DFT results

HSEsol predicts that HfGeSn4N8 [Pm] (remark: doubtful: it includes the strain energy of another functional's geometry) has a mixing enthalpy with respect to P21/m GeSn2N4 and P21/m HfSn2N4 of 29.45 meV per atom.